First-principles data

Crystal, System, Functional, Remark, Result
a Ga dangling bond (backed by three N) with added H near the interface of Si3N4 on the polar faces of GaN, "0.6 Å into the GaN from interface 1, the Ga face, (0001), of GaN against Si3N4", HISS, one site in one model; a lower structure may be missing; a form with H as a separate proton is probably lower; not checked against measurements, binding energy (positive if bound) relative to a free H atom (charge 0 before and after) 3.57 eV; binding energy (positive if bound) relative to a free H atom (Fermi level at the VBM of GaN) 0.45 eV
near-interface V_O plus H for Al2O3 on In-terminated InAs(001), "0.4 Å into the amorphous Al2O3 from interface 1, the upper cation-terminated (001) face of InAs against Al2O3", HISS, one site in one model; includes a wider rearrangement of the stack; a lower structure may be missing; the passivant doesn't stay bonded at the defect; its depth differs with its charge; not checked against measurements, binding energy (positive if bound) relative to a free H atom (Fermi level at the VBM of InAs) 2.49 eV; binding energy (positive if bound) relative to a free H atom (Fermi level at mid-gap of InAs) 2.21 eV
defect complex of an oxygen vacancy and an added hydrogen atom near the a-La2O3/a-SiO2 heterointerface, 6.1 Å into the a-La2O3 from interface 1, DFT-HSE06, one site in one model; a nearby site is lower; a lower state of another sort isn't counted; a lower structure may be missing; the passivant doesn't stay bonded at the defect; its depth differs with its charge; not checked against measurements, binding energy (positive if bound) relative to a free H atom (charge +2 before and after) 2.59 eV; binding energy (positive if bound) relative to a free H atom (Fermi level at the VBM of amorphous La2O3) 5.96 eV; binding energy (positive if bound) relative to a free H atom (Fermi level at mid-gap of amorphous La2O3) 3.60 eV
As on Ga's site with added H near the interface of Al2O3 on cation-terminated In0.5Ga0.5As(001), "3.1 Å into the In0.5Ga0.5As from interface 1, the upper cation-terminated (001) face of In0.5Ga0.5As against Al2O3", DFT-HSE06, one site in one model; the defect moves or rebonds away from this site; the passivant doesn't stay bonded at the defect; not checked against measurements, binding energy (positive if bound) relative to a free H atom (Fermi level at the CBM of In0.5Ga0.5As) 1.98 eV
oxygen vacancy with an added hydrogen atom near the interface of SiO2 deposited on the polar faces of GaN, "interface 2 between GaN (N face, (000-1)) and amorphous SiO2, 1.4 Å into the SiO2", DFT-r2SCAN, one site in one model; not checked against measurements, binding energy (positive if bound) relative to a free H atom (charge 0 before and after) 1.04 eV
carbon substituting for oxygen together with added hydrogen near the amorphous SiO2/amorphous InGaZnO4 interface, 1.2 Å into the a-SiO2 from interface 1, DFT-r2SCAN, one site in one model; includes a wider rearrangement of the stack; an unsure charge correction; the passivant doesn't stay bonded at the defect; the defect moves or rebonds away from this site; not checked against measurements, binding energy (positive if bound) relative to a free H atom (charge +4 before and after) 2.29 eV
H-decorated V_O near the interface of Al-doped HfO2/SiO2 on Si(001), "0.5 Å into the amorphous SiO2 from interface 2, the first interface of SiO2 with HfO2", DFT-HSE06, one site in one model; the passivant doesn't stay bonded at the defect; not checked against measurements, binding energy (positive if bound) relative to a free H atom (Fermi level at the CBM of Si) 2.52 eV
a regular Si-Si bond with added H near the interface of SiO2 on relaxed Si0.25Ge0.75(001), 0.7 Å into the Si0.25Ge0.75 from interface 2, DFT-r2SCAN, one site in one model; the passivant doesn't stay bonded at the defect; the defect moves or rebonds away from this site; its rebonding leaves an atom further out short of a bond; not checked against measurements, binding energy (positive if bound) relative to a free H atom (Fermi level at mid-gap of Si0.25Ge0.75) 1.41 eV; binding energy (positive if bound) relative to a free H atom (Fermi level at the CBM of Si0.25Ge0.75) 1.65 eV
nitrogen substituting for oxygen together with added hydrogen near the amorphous Al2O3/amorphous InGaZn4O7 interface, 2.2 Å into the a-InGaZn4O7 from interface 1, HISS, one site in one model; the passivant doesn't stay bonded at the defect; its depth differs with its charge; not checked against measurements, binding energy (positive if bound) relative to a free H atom (charge +1 before and after) 4.90 eV
an O vacancy with added H near the interface of Al2O3 on Ga-terminated GaAs(001), "0.1 Å into the amorphous Al2O3 from interface 1, the upper cation-terminated (001) face of GaAs against Al2O3", HISS, one site in one model; not checked against measurements, binding energy (positive if bound) relative to a free H atom (charge -1 before and after) 3.25 eV
an O vacancy with added H near the interface of amorphous HfO2 on amorphous Al2O3, 1.9 Å into the amorphous HfO2 from interface 1, DFT-HSE06, one site in one model; the defect moves or rebonds away from this site; a lower structure may be missing; the passivant doesn't stay bonded at the defect; a nearby site is lower; a lower state of another sort isn't counted; includes a wider rearrangement of the stack; not checked against measurements, binding energy (positive if bound) relative to a free H atom (Fermi level at the VBM of amorphous HfO2) 3.91 eV; binding energy (positive if bound) relative to a free H atom (Fermi level at mid-gap of amorphous HfO2) 1.14 eV
O on N's site with added H near the interface of Al2O3 on Al0.25Ga0.75N(0001), "3.6 Å into the Al0.25Ga0.75N from interface 1, the Ga face, (0001), of Al0.25Ga0.75N against Al2O3", DFT-HSE06, one site in one model; the passivant doesn't stay bonded at the defect; not checked against measurements, binding energy (positive if bound) relative to a free H atom (charge +1 before and after) -0.60 eV
carbon substituting for oxygen together with added hydrogen near the amorphous HfO2/amorphous InGaZn4O7 interface, 6.2 Å into the a-InGaZn4O7 from interface 1, DFT-HSE06, one site in one model; includes a wider rearrangement of the stack; an unsure charge correction; not checked against measurements, binding energy (positive if bound) relative to a free H atom (charge +5 before and after) 3.61 eV; binding energy (positive if bound) relative to a free H atom (charge +4 before and after) 0.59 eV; binding energy (positive if bound) relative to a free H atom (Fermi level at the VBM of amorphous InGaZn4O7) 5.12 eV; binding energy (positive if bound) relative to a free H atom (Fermi level at mid-gap of amorphous InGaZn4O7) 3.88 eV; binding energy (positive if bound) relative to a free H atom (Fermi level at the CBM of amorphous InGaZn4O7) 2.64 eV